First-principles data

DD-PBE0 on HSE06 geometries predicts that Si on N's site in wurtzite AlN (P63mc) (charge 0, spin 1/2, about C1 symmetry) has a total spin population on the Al atoms of 0.26 electrons, a total spin population on the N atoms of 0.27 electrons and a total spin population on the Si atoms of 0.47 electrons.